Calculated properties

1. HfGeO4 (Cmmm): DFT (PBEsol) bulk modulus B 233 GPa; vs measured: HfGeO4 (I41/a): bulk modulus 242 GPa
2. ordered SrZr$_{0.5}$Ti$_{0.5}$O$_{3}$ (Pmm2, No. 25), under 4 GPa pressure: DFT (r2SCAN) largest Sr–ligand distance in the first coordination shell 3.096 Å, ΔV/V -2.477 %
3. ordered CaMg$_{0.5}$Cd$_{0.5}$NI (Cmm2, No. 35): DFT (PBEsol) CBM effective mass 0.27 m0
4. SnSSe, freestanding sheet: WC E$_{vac}$ − E$_{VBM}$ 6.22 eV
5. K$_{2}$WO$_{4}$ (Fd$\bar{3}$m, No. 227): DFT (PBEsol) CBM effective mass 0.60 m0
6. ordered ZnS$_{0.75}$Se$_{0.25}$ (Pm, No. 6), uniaxial ε_[001] = +1.5%, ε$_{⊥}$ = 0: PET-OMat-S (machine-learned potential) energy relative to the unstrained structure 1.529 meV per atom, uniaxial stress (tension positive) 1.560 GPa
7. MgAgN (Pnma, No. 62), uniaxial strain ∥ [100]: +1.6%: DFT (PBEsol) largest Mg–ligand distance in the first coordination shell 2.242 Å, mean ε$_{trans}$ -0.645 %
8. Lu$_{2}$VCrO$_{6}$ (P4/mmm, No. 123), lattice parameters set to La$_{2}$VCrO$_{6}$ values: DFT (PBE) DOS near E$_{F}$ (about ±0.2 eV) 0.326 states/eV per atom, DOS spin polarization near E$_{F}$ 69.89 %, highest spin moment of any atom 2.692 μB
9. Mo3ReS6Se2 (P3m1): vdW-DF (remark: doubtful: it includes the strain energy of another functional's geometry) E$_{f}$ -0.65 eV atom⁻¹
10. ordered Ba$_{0.5}$Sr$_{0.5}$Zr$_{0.5}$Ti$_{0.5}$O$_{3}$ (Pmmm, No. 47), uniaxial strain ∥ [010]: -2.4%: DFT (PBE) mean atomic volume 13.6 Å³/atom
11. YAl$_{3}$Ga$_{2}$N$_{6}$ (P3m1, No. 156): MACE-MPA-0 (machine-learned potential) softest optical mode frequency at q = 0 (negative if unstable) 75.37 1/cm
12. Ag$_{5}$HgSbO$_{6}$ (P$\bar{3}$1c, No. 163), -1.2% isotropic strain within the (11$\bar{2}$0) plane: DFT (PBE) energy relative to the unstrained structure 1.864 meV per atom, half-trace of the in-plane stress tensor (compression negative) -1.546 GPa
13. ordered MnSe$_{0.5}$Te$_{0.5}$ (Cm, No. 8), +2% biaxial strain in (010), no Poisson relaxation: DFT (PBEsol) average nearest-neighbor distance ⟨d$_{NN}$⟩ 2.531 Å, minimum first-shell distance around Te 2.665 Å, largest Te–ligand distance in the first coordination shell 2.703 Å
14. TiSiC$_{2}$ (P3m1, No. 156): DFT (PBEsol) bulk modulus B 190 GPa
15. Ta$_{2}$NbMoCo$_{8}$ (P3m1, No. 156): DFT (PBE) E$_{f}$ -0.15 eV atom⁻¹
16. HfMoVC$_{2}$ (R3m, No. 160): SCAN (remark: doubtful: it includes the strain energy of another functional's geometry) E$_{f}$ -0.52 eV atom⁻¹